Simulation summary

Crystal, Space group, Theory, Result
BLa3O9W, P6_3, r2SCAN meta-GGA, C11 172 GPa; C12 62.7 GPa; C13 28.6 GPa; C33 101 GPa; C44 46.4 GPa
FeMgO8Se2, I-4m2, r2SCAN+U and HSE06, C11 136 GPa; C12 35.3 GPa; C13 82.1 GPa; C33 260 GPa; C44 27.5 GPa; C66 19.4 GPa
FNa5O16Si4Y4, I-4, r2SCAN meta-GGA, C11 183 GPa; C12 84.5 GPa; C13 73.9 GPa; C33 218 GPa; C44 54.9 GPa; C66 49.6 GPa
IrO4Ta, I4_1md, r2SCAN meta-GGA, C11 555 GPa; C12 36.2 GPa; C13 214 GPa; C33 358 GPa; C44 88.4 GPa; C66 29.3 GPa
Ag2GeS3, Cmc2_1, r2SCAN meta-GGA, C44 12.2 GPa; C55 14.2 GPa; C66 13.6 GPa
GaInTe3, Cc, r2SCAN+rVV10 and r2SCAN, C44 10.4 GPa; C55 17.1 GPa; C66 17.2 GPa; C15 7.5 GPa; C25 -4.9 GPa; C35 3.6 GPa
In2O6TiZn, R3, r2SCAN meta-GGA, C11 269 GPa; C12 129 GPa; C13 63.8 GPa; C33 171 GPa; C44 44.9 GPa; C14 22.0 GPa
Zn3GaAlSe6, R3, r2SCAN meta-GGA, C11 78.0 GPa; C12 30.5 GPa; C13 23.3 GPa; C33 108 GPa; C44 23.4 GPa; C14 0.1 GPa
FeO6PdTe, P4_2nm, PBEsol+U, C11 198 GPa; C12 148 GPa; C13 166 GPa; C33 350 GPa; C44 77.0 GPa; C66 123 GPa
CrO4Tm, I4_122, r2SCAN+U and HSE06, C11 252 GPa; C12 74.4 GPa; C13 98.0 GPa; C33 338 GPa; C44 55.3 GPa; C66 21.2 GPa
AgS7SiSm3, P6_3, r2SCAN meta-GGA, C11 122 GPa; C12 41.5 GPa; C13 53.0 GPa; C33 125 GPa; C44 36.9 GPa
LaN3Ta, Cm, r2SCAN meta-GGA, C44 114 GPa; C55 48.3 GPa; C66 126 GPa; C15 34.9 GPa; C25 -4.3 GPa; C35 -0.5 GPa